First-principles data

- Fr2BaSrF6 (Fm-3m, no. 225), +1% biaxial strain in the (111) plane: hybrid DFT (HSE06) lattice constant a 9.930 Å, density 5.327 g/cm³, mean distance to the nearest neighbour 2.635 Å, shortest distance from Fr to its first shell of neighbours 3.473 Å, longest distance from Fr to its first shell of neighbours 3.536 Å, strain normal to the (111) plane -1.110 %